Simulation summary

NiTiBaAs2 (space group I-4m2, tetragonal), (100)-oriented surface, 10.0 Å film | r²SCAN | work function Φ: 3.7 eV
MgPdGa (space group P-62m) | HSE06 | computed VBM–CBM gap: 0.0 eV
TiZrN2 (space group P-3m1, trigonal) | r²SCAN | average volume per atom: 11 A^3/atom
Sn4PbSe5 (space group C2/m, monoclinic), neutral missing selenium atom (next to 1 Pb and 5 Sn), 30-atom cell | HSE03 | computed widest band gap in the vicinity of the Fermi level: 0.351 eV | computed energy of the lowest unoccupied state relative to the highest occupied state: 0.351 eV
BiLa3Se2 (space group P-3m1, trigonal), (10-10)-oriented surface, 3.8 Å film | PBEsol | work function Φ: 3.9 eV
ZnSr2Ba2, (001)-oriented slab, about 13 Å thick (on the ordered crystal's own axes), with La for the outermost Sr | LDA | DOS within ~0.2 eV of EF: 2.001 states/eV per atom
VZnScO4 (space group Imma, orthorhombic), sulfur substituting for oxygen (next to 2 Sc, 1 V and 1 Zn), 1 in 16 | r²SCAN | unit-cell edge length a: 6.031 Å | lattice parameter b: 6.210 Å | unit-cell edge length c: 8.677 Å | ⟨dNN⟩ (dopant site, 4-fold coordination): 2.339 Å | relative variation of the volume per atom: 4.256 %
MnScCsBr6 (space group P312, trigonal), (11-20)-oriented surface, 13.6 Å film | r²SCAN | magnetization M: 0.6 Bohr magnetons per atom
TiMgLi2O4 (space group I-4m2, tetragonal), (100)-oriented surface, 4.0 Å film | PBEsol | conduction band minimum below the vacuum level: 2.1 eV
CrMoW2C4 (space group P-62m, hexagonal) | PET-OMat-S (machine-learned potential) | bulk modulus K: 344 GPa
CoIr3 (space group P-6m2, hexagonal), palladium substituting for iridium (next to 12 Ir), 1 in 27 | r²SCAN | DOS within ~0.4 eV of EF: 0.971 states/eV per atom | spin polarization ratio near the Fermi energy: 2.79 % | total magnetization of the cell: 22.35 μ_B | maximum local spin moment: 2.114 μ_B
ZnNi4U (space group F-43m, cubic) | PBEsol+SOC | DOS within ~0.4 eV of EF: 1.254 states/eV per atom
InWO4 (space group P2_1/c, monoclinic), (001)-oriented surface, 10.6 Å film | HSE12s+SOC | ionization potential: 6.5 eV
PdCo3 (space group P-6m2, hexagonal) | EAM (force field) | average volume per atom: 12 A^3/atom
Ta4Hf3C7 (space group R-3m, rhombohedral) | PBEsol | DOS within ~0.4 eV of EF: 0.246 states/eV per atom | polycrystalline shear modulus in the Voigt-Reuss-Hill approximation: 215.9 GPa | E_Hill: 522.7 GPa | elastic stiffness coefficient c11: 573.2 GPa | elastic stiffness coefficient c12: 150.5 GPa | elastic stiffness coefficient c13: 177.4 GPa
Ti4O (space group Pmmm) | PBEsol+DMFT | largest persistent d-electron local moment in the paramagnet: 0.197 μ_B | maximum equal-time d-shell moment: 1.655 μ_B
PtZrSi2 (space group Cmcm, orthorhombic), (001)-oriented surface, 9.8 Å film | MS-B86bl | DOS within ~0.2 eV of EF: 0.416 states/eV per atom
Sc2Te3 (scandium(III) telluride) (space group R-3, rhombohedral) | PBEsol | E_f: -1.2 eV per atom
CaTcF6 (space group Fm-3m), (110) surface, 8.8 Å film | LDA | DOS within ~0.2 eV of EF: 1.835 states/eV per atom
VSnSSe3 (space group Pm), sheet, 1 layer | rVV10 | DOS within ~0.2 eV of EF: 0.484 states/eV per atom | spin polarization ratio near the Fermi energy: 48.96 % | maximum local spin moment: 0.829 μ_B
layered perovskite distrontium ruthenate (space group I4/mmm, tetragonal), (100)-oriented surface, 9.6 Å film | HISS+SOC | ionization potential: 4.0 eV
tysonite-type bismuth trifluoride, (0001)-oriented surface, 10.7 Å film | HISS | ionization potential: 9.8 eV
PbAu2Y2, (100)-oriented slab, about 8 Å thick, with Cd for the outermost Au | r²SCAN | DOS within ~0.2 eV of EF: 0.553 states/eV per atom
PdCaO3 (space group P6_322, hexagonal), strontium substituting for calcium, 1 in 6 | LDA | computed widest band gap in the vicinity of the Fermi level: 1.502 eV | computed energy of the lowest unoccupied state relative to the highest occupied state: 1.502 eV